Calculated properties

Within DD-PBE0 on HSE06 geometries, hydrogen at an interstitial site (H_i) in hexagonal La2O3 (P-3m1, trigonal) (charge 0, spin 1/2, about D3d symmetry, nucleus: La with 7 O at 2.37 to 2.74 Å and 1 H at 2.74 Å, 2.74 Å from the atom with the most spin, mean of 6 alike) (remark: this charge is never the stable one) is found to have a net spin on the atom (in its Voronoi cell) of -0.003 electrons.
Iron at an interstitial site (Fe_i) in baddeleyite-type HfO2 (charge +1, spin 3/2, about Ci symmetry, nucleus: Hf with 7 O at 2.04 to 2.24 Å, 3.8 Å from the atom with the most spin, mean of 2 alike) was studied in DD-PBE0 on HSE06 geometries, where its net spin on the atom (in its Voronoi cell) equals 0.004 electrons.
Within r2SCAN on HSE06 geometries, the boron-chromium pair (B_Si–Cr_i) in Si (charge 0, spin 5/2, about C3v symmetry, nucleus: Si with 4 Si at 2.36 to 2.41 Å and 1 Cr at 2.79 Å, 2.79 Å from the atom with the most spin, mean of 3 alike) is found to have a net spin on the atom (in its Voronoi cell) of 0.059 electrons.
Within DD-PBE0 on HSE06 geometries, Si on C's site next to a vacancy of C in 4H-SiC (P63mc) (4H polytype, charge +1, spin 1/2, on the quasi-cubic site of C and the quasi-cubic site of C, about C1 symmetry, nucleus: Si with 3 C at 1.87 to 1.92 Å and 1 Si at 2.56 Å, 3.3 Å from the atom with the most spin) is found to have a net spin on the atom (in its Voronoi cell) of 0.060 electrons.